Computed values

Task: estimate the DFT-HSE06 result for a neutral fluorine vacancy (VF) (site 2 of 2) in Au1 Ba2 F2 Te2 [P4̄m2] (28 atoms per supercell).
Answer: electronic DOS in a window of about ±0.4 eV centered on the Fermi energy 0.364 states/eV per atom

Q: What does DFT-r2SCAN give for a neutral gallium vacancy (VGa) in Cu1 Ga1 Si2 Sr1 [I4̄m2] (25 atoms per supercell)?
A: The electronic DOS in a window of about ±0.4 eV centered on the Fermi energy is 0.248 states/eV per atom.

Q: What does DFT-PBEsol give for a copper substitutional on cobalt (CuCo) (site 7 of 7) in Co7 Ir1 Rh6 [P3m1] (4.76% Cu-doped)?
A: The electronic DOS in a window of about ±0.4 eV centered on the Fermi energy is 1.261 states/eV per atom, the degree of spin polarisation around EF is -7.24 %, the net spin magnetisation per cell is 38.9 μB and the max. atomic spin moment ms is 1.814 μB.

Q: What does DFT-PBEsol give for a lead substitutional on indium (PbIn) (site 2 of 3) in Co1 In6 [P4/mmm] (site fraction 1/24)?
A: The electronic DOS in a window of about ±0.4 eV centered on the Fermi energy is 0.622 states/eV per atom.

Q: What does DFT-PBEsol give for a chlorine substitutional on oxygen (ClO) (6-fold site) in Nb1 O8 Sr6 [I4/mmm] (site fraction 1/16)?
A: The electronic DOS in a window of about ±0.4 eV centered on the Fermi energy is 0.401 states/eV per atom.

Q: What does SG4 give for a neutral Cu vacancy (next to 9 Cu and 3 Ge) in Cu5Ge [R32] (24-atom cell)?
A: The electronic DOS in a window of about ±0.4 eV centered on the Fermi energy is 0.289 states/eV per atom.

Task: estimate the HSE06+D3(BJ) result for an antimony substitutional on molybdenum (SbMo) in Mo1 S8 Ti1 W2 [P3m1] (site fraction 1/4).
Answer: electronic DOS in a window of about ±0.4 eV centered on the Fermi energy 0.147 states/eV per atom

Q: What does HISS give for Ba5 In2 Sn1 [Fmmm]?
A: The electronic DOS in a window of about ±0.4 eV centered on the Fermi energy is 0.816 states/eV per atom.

Q: What does DFT-r2SCAN give for a neutral lanthanum vacancy (VLa) (8-fold site) in Ge2 La5 Sn1 [Fmmm] (32 atoms per supercell)?
A: The electronic DOS in a window of about ±0.4 eV centered on the Fermi energy is 0.851 states/eV per atom.

Q: What does DFT-PBEsol give for CoCuAl4 [P3m1]?
A: The electronic DOS in a window of about ±0.4 eV centered on the Fermi energy is 0.477 states/eV per atom, the degree of spin polarisation around EF is -16.88 % and the max. atomic spin moment ms is 0.643 μB.

Task: estimate the DFT-HSE06 result for a nitrogen substitutional on carbon (NC) (site 1 of 2) in C4 O1 Ti5 [R3̄m] (site fraction 1/16).
Answer: electronic DOS in a window of about ±0.4 eV centered on the Fermi energy 0.296 states/eV per atom

Task: estimate the r²SCAN+rVV10 result for a neutral palladium vacancy (VPd) in Co3 Pd1 [P4/mmm] (32 atoms per supercell).
Answer: electronic DOS in a window of about ±0.4 eV centered on the Fermi energy 0.801 states/eV per atom, degree of spin polarisation around EF -66.01 %, net spin magnetisation per cell 48.22 μB and max. atomic spin moment ms 2.095 μB